DFT results

DD-r2SCAN predicts that interstitial O in cubic Y2O3 (space group Ia-3) (in its lowest form at each charge) (remark: the supercell may bias an open shell's anisotropy; not checked against measurements) has a min eig(Pij), elastic dipole tensor, q = +1, EF − E_VBM = 0 (positive for expansion) of 4.2 eV, an intermediate principal value of the elastic dipole tensor (positive = expansive) for charge state +1, Fermi level at the VBM of 7.7 eV and a P1 in the +1 charge state for EF = Ev (elastic dipole principal values ordered P1 ≥ P2 ≥ P3, positive for dilatation of the crystal) of 13.3 eV.

r²SCAN gives an extra Zn atom in OSG (SiCOH) in which one quarter of the bridges are CH2 (defect charge 0, ensemble average over cells) (remark: not checked against measurements; the glass is a bond-switching model) a diffusion barrier for 10 Å of travel starting at the global-minimum site of 2.78 eV.

r2SCAN on r2SCAN+rVV10 geometries predicts that the 180° polarization domain wall on (10-10) in wurtzite-structure Zn0.500Mg0.500O (IDB*-type inversion domain wall (zigzag), one random occupation of a 216-site cell) (remark: not checked against measurements) has a domain wall energy of 146 mJ/m² and an average domain wall migration barrier per unit area for a one-step advance of a flat wall of 205 mJ/m².

ωB97M(2) with measured sublimation enthalpies predicts that the reaction IrCp(CO)2(g) + 5/6 O3(g) → Ir(s) + 5/6 CpH(g) + 17/6 CO(g) + 5/6 O2(g) (remark: the same calculation in ωB97M-V missed its lab check) has a reaction enthalpy at 298 K of -1.13 eV.